Formula & Space group & Method & Result \\
\hline
MnWO5 & P-1 & r2SCAN+rVV10 & crystal density 7.34 g/cc; signed distance to the hull of all other phases (positive above) 55 meV/atom; cohesive energy per atom 5.90 eV atom⁻¹ \\
RbScTe2 & R-3m & DFT (r2SCAN) & crystal density 4.66 g/cc; cohesive energy per atom 3.80 eV atom⁻¹ \\